Q: What does RPBE give for a Si dangling bond backed by two C and one N near the nitrided SiO<sub>2</sub>/4H-SiC(11-20) interface (0.6 Å into the 4H-SiC from interface 1, total charge 0, reaction: Si• + HCl → Si-Cl + H) (remark: one path at one site in one model; the start is hardly a minimum; the reactants have a lower arrangement; not checked against measurements)?
A: The initial-state energy, E<sub>IS</sub>, with the lone neutral dangling bond and HCl in the gas phase as the energy zero is 1.71 eV.

Task: estimate the HSE06 hybrid DFT result for a Ge dangling bond (backed by three O) near the interface of GeO2 on Ge(001) (3.7 Å into the amorphous GeO2 from interface 2, total charge 0, reaction: Ge• + HCl → Ge-Cl + H) (remark: one path at one site in one model; the released atom ends up bonded, not free; an end point may not be fully relaxed; the path dips below its start; not checked against measurements).
Answer: initial-state energy, E<sub>IS</sub>, with the lone neutral dangling bond and HCl in the gas phase as the energy zero 0.00 eV

Task: estimate the HSE06 hybrid DFT result for near-interface trivalent silicon (two Si back bonds, one O back bond), HfO<sub>2</sub>/SiO<sub>2</sub> bilayer on Si(001) (0.6 Å into the Si from interface 1, the upper (001) face of Si against SiO2, total charge 0, reaction: Si• + HCl → Si-Cl + H) (remark: one path at one site in one model; the released atom ends up bonded, not free; not checked against measurements).
Answer: initial-state energy, E<sub>IS</sub>, with the lone neutral dangling bond and HCl in the gas phase as the energy zero 0.79 eV, energy at the top of the minimum-energy path relative to the unreacted neutral dangling bond and isolated HCl 1.32 eV and energy of the separated products relative to the separated reactants 0.74 eV

Q: What does r2SCAN+rVV10 give for a Si dangling bond (backed by two Si and one Ge, a model of the Pb1 centre) near the interface of SiO<sub>2</sub> on Si<sub>0.75</sub>Ge<sub>0.25</sub>(001) strained to the silicon lattice (1.0 Å into the Si0.75Ge0.25 from interface 1, total charge 0, reaction: Si• + HCl → Si-Cl + H) (remark: one path at one site in one model; not checked against measurements)?
A: The initial-state energy, E<sub>IS</sub>, with the lone neutral dangling bond and HCl in the gas phase as the energy zero is -0.29 eV, the E<sub>FS</sub> − E(DB⁰) − E(HCl, gas) is 1.02 eV and the energy of the separated products relative to the separated reactants is 1.18 eV.

Q: What does r2SCAN+rVV10 give for a Si dangling orbital (•Si≡Ge2O) in the near-interface region of HfO<sub>2</sub>/SiO<sub>2</sub> on (001)-oriented Si<sub>0.75</sub>Ge<sub>0.25</sub> strained to the Si lattice (0.4 Å into the Si0.75Ge0.25 from interface 4, the lower (001) face of Si0.75Ge0.25 against SiO2, total charge 0, reaction: Si• + HCl → Si-Cl + H) (remark: one path at one site in one model; the released atom ends up bonded, not free; not checked against measurements)?
A: The initial-state energy, E<sub>IS</sub>, with the lone neutral dangling bond and HCl in the gas phase as the energy zero is -0.82 eV, the energy at the top of the minimum-energy path relative to the unreacted neutral dangling bond and isolated HCl is 0.01 eV and the energy of the separated products relative to the separated reactants is -0.10 eV.

Task: estimate the LC-ωPBE result for an unsaturated bond on a Si atom bonded to three O atoms, close to the interface of SiO<sub>2</sub> on Si<sub>0.5</sub>Ge<sub>0.5</sub>(001) strained to match Si (3.6 Å into the amorphous SiO2 from interface 2, total charge 0, reaction: Si• + HCl → Si-Cl + H) (remark: one path at one site in one model; an end point may not be fully relaxed; not checked against measurements).
Answer: initial-state energy, E<sub>IS</sub>, with the lone neutral dangling bond and HCl in the gas phase as the energy zero 0.14 eV, energy at the top of the minimum-energy path relative to the unreacted neutral dangling bond and isolated HCl 0.80 eV, E<sub>FS</sub> − E(DB⁰) − E(HCl, gas) -0.29 eV and energy of the separated products relative to the separated reactants -0.37 eV